{"compound": "Ni2GeO4", "space_group": "Fd-3m", "system": "point defect Ta_Ni, substitution level 1/8", "method": "r2SCAN meta-GGA", "cell parameter a [Å]": 8.335, "average distance from the dopant site to its 6 nearest neighbors [Å]": 2.063, "volumetric strain based on volume per atom [%]": 4.172}
{"compound": "SrCaMgP2", "space_group": "Cmc21", "system": "(110) facet, 8.2 Å thick film", "method": "r2SCAN+D3(BJ)", "surface energy γ [J/m2]": 1.3}
{"compound": "CoNi3Cu2", "space_group": "P3m1", "system": "(11-20) facet, 4.9 Å thick film", "method": "HISS", "remark": "doubtful: it includes the strain energy of another functional's geometry", "surface energy γ [J/m2]": 1.4}
{"compound": "YSc4In2N7", "space_group": "C2/m", "method": "GGA-PBEsol", "formation enthalpy [eV per atom]": -1.4}
{"compound": "Co3Ga", "space_group": "I4/mmm", "system": "(100) facet, 3.6 Å thick film", "method": "GGA-PBEsol", "vacuum work function [eV]": 4.8}
{"compound": "Pt3In2Sb", "space_group": "Cmcm", "method": "GGA-PBEsol", "K0 [GPa]": 140}
{"compound": "FeZn", "space_group": "P4/mmm", "system": "(101) facet, 10.5 Å thick film", "method": "GGA-PBEsol", "DOS within ~0.2 eV of EF [states/eV per atom]": 0.811, "degree of spin polarisation around EF [%]": -47.72, "maximum atom-resolved spin moment [μB]": 2.441}
{"compound": "Ti2WCo3Al3", "space_group": "Amm2", "method": "HSE06 hybrid DFT", "calculated band gap Eg [eV]": 0.0}